Computed values

At the ωB97X-D3(BJ) level, the transition state of the gas-phase ligand exchange Co(acac)2 + SiH2I2 → Co(acac)I + SiH2IOC(CH3)(CHC(CH3)(O)) (quartet path, step 2 of 2; acac: acetylacetonate) shows a Co-O bond length (bond that breaks during the reaction) of 1.99 Å, a Mayer bond order for the cobalt–oxygen bond that undergoes cleavage in the reaction of 0.55, a Si-I bond length (bond that breaks during the reaction) of 2.71 Å, a Mayer bond order for the silicon–iodine bond that undergoes cleavage in the reaction of 0.70, a Co–I separation for the bond created by the reaction of 2.63 Å and a Co-I MBO (bond formed on reaction) of 0.58. At the ωB97X-D3(BJ) level, the transition state of the gas-phase silylation Co(acac)2 + SiHCl3 → Co(SiCl3)(acac) + Hacac (quartet path; Hacac: acetylacetone (enol), acac: acetylacetonate) shows a r_Co–O (breaking bond) of 1.96 Å, a Mayer bond index of the breaking Co···O bond of 0.65, a r_H–Si (breaking bond) of 1.82 Å, a Mayer bond index of the breaking H···Si bond of 0.42, a Co-Si distance (forming bond) of 2.55 Å and a Mayer bond order of the developing cobalt–silicon bond of 0.48.